First-principles data

MS-PBEl run on VMnFeAl (F-43m, cubic) (remark: doubtful) finished: density of states within about 0.2 eV of the Fermi level = 0.620 states/eV per atom, mean Fermi velocity = 2.083 10⁵ m/s, spin polarisation near the Fermi level = -98.65 %, largest spin moment on one atom = 1.198 μB
rev-vdW-DF2 run on cyclododecasulfur (elemental sulfur), at p = 1.5 GPa finished: electron effective mass = 0.50 m_e
SevenNet-0 (machine-learned potential) run on TaCu5Au4 (C2/m) (remark: without LO-TO splitting) finished: highest zone-center phonon = 205 cm-1
r²SCAN run on CrPd3Au (C2/c, monoclinic), NSP calculation (remark: doubtful: it includes the strain energy of another functional's geometry) finished: energy relative to the ferromagnetic start = 1467 meV per Cr atom
HSE12s run on MnCoNbSi2 (I-4m2, tetragonal), at the lattice parameters of MnCoZrSi2 finished: calculated band gap = 0.00 eV
r²SCAN+rVV10 run on MgCu2-type ScNi2, -2% [001] uniaxial strain finished: density of states within about 0.2 eV of the Fermi level = 0.672 states/eV per atom, energy relative to the unstrained cell = 2.341 meV/atom, uniaxial stress, positive in tension = -2.740 GPa
GLLB-SC run on sodium hydroselenide (P21/m, monoclinic) finished: calculated smallest direct gap = 5.034 eV
HSE06 run on W2Ru7Co (P3m1, trigonal) finished: calculated band gap = 0.00 eV